Simulation summary

[DFT-r2SCAN] B2CoIr4SiZn2 in P4/mbm (remark: the magnetic order is undecided): total magnetic moment per atom = 0.00 μB per atom